DFT results

InGaZnO4 quenched into the amorphous state at 270 K ps⁻¹, O atom (bonded to 2 In and 2 Zn; 3.64 Å from the defect) at interstitial H (charge +1; as a hydroxyl; nearest metals In at 2.6 Å, In at 2.7 Å, In at 2.8 Å, Ga at 2.8 Å and Zn at 2.9 Å) / LAK on r2SCAN geometries (remark: such values missed their lab check; a learned potential made the glass; includes a lasting rearrangement of the glass) / quadrupole coupling C_Q of ¹⁷O 2.98 MHz